{"formula": "freestanding (001)-oriented tetragonal HfO₂ (P42/nmc) thin film with a thickness of 6 cation layers", "case": "indexed with a = 3.6 Å, b = 3.6 Å, c = 5.2 Å, coverage of 4 H₂O per 25 Å² on each surface", "xc": "one-shot HSE06 on r2SCAN+rVV10 orbitals and geometries", "remark": "this method missed its lab check; it may have no barrier to the lower form; some molecules are loosely bound and turn easily; sensitive to the arrangement of H; only metastable; the k-mesh can miss a band edge", "ionisation energy (from the bulk band edge, mean of both faces) [eV]": 8.25}
{"formula": "amorphous phase of In-Ga-Zn-O with 3:2:1 cation stoichiometry", "case": "O atom (bonded to 3 In; 3.63 Å from the defect) at interstitial H (charge -1; as H on metal; nearest metals In at 1.8 Å, In at 1.9 Å, In at 2.7 Å, In at 3.0 Å and Zn at 3.2 Å)", "xc": "HSE06 on r2SCAN geometries", "remark": "such values missed their lab check; a learned potential made the glass; usually not the lowest form at this charge", "quadrupole coupling C_Q of ¹⁷O [MHz]": 5.73}
{"formula": "ZrAl₃", "sg": "I4/mmm", "case": "D0₂₃ type, shear strain on (001) along [110], other five stress components kept at zero", "xc": "RPBE", "remark": "the same calculation in r2SCAN missed its lab check", "ideal shear strength (first peak of the true stress) [GPa]": 11.3}
{"formula": "gas-phase proton-transfer reaction RhH(PF₃)₄ + HCl → RhCl(PF₃)₄ + H₂", "xc": "r2SCAN-D4//ωB97X-D3(BJ)", "remark": "the same calculation in ωB97M-V missed its lab check on transition metals' reaction enthalpies", "reaction enthalpy at 298 K [kJ/mol]": 4.1}
{"formula": "cubic Y₂O₃", "sg": "Ia3̄", "case": "O self-interstitial adjacent to an O self-interstitial, charge -2, C1 symmetry, local vibrational mode: the 2nd highest of 4", "xc": "PBEsol at r2SCAN's lattice", "remark": "its lab check passed, but had no case like this; may lie within the host's longitudinal optical band", "harmonic wavenumber [cm-1]": 622}
{"formula": "monoclinic ZrO₂", "sg": "P2₁/c", "case": "Pb dopant on a Zr site, charge +1, spin 1/2, about C1 symmetry, nucleus: Pb with 7 O at 2.09 to 2.49 Å, part of the defect, 2.49 Å from the atom with the most spin", "xc": "HSE06", "remark": "the isotropic part lacks core polarization", "isotropic ²⁰⁷Pb hyperfine coupling a [MHz]": -457, "axial ²⁰⁷Pb hyperfine coupling b (A∥ = a + 2b) [MHz]": 1.76}
{"formula": "HfC", "sg": "Fm3̄m", "case": "Mn dopant on a Hf site", "xc": "optB86b-vdW on r2SCAN geometries", "remark": "not checked against measurements", "solution energy (against bulk Mn and bulk Hf) [eV]": 3.75}
{"formula": "a Si vacancy near the interface of SiO2 on Si0.75Ge0.25(110) strained to Si", "case": "2.9 Å into the Si0.75Ge0.25 from interface 1", "xc": "TASK", "remark": "one site in one model; one charge is only metastable; includes a wider rearrangement of the stack; its rebonding leaves an atom further out short of a bond; the same calculation in HSE06 missed its lab check", "transition level above valence band of Si0.75Ge0.25 (+1/0) [eV]": -0.39}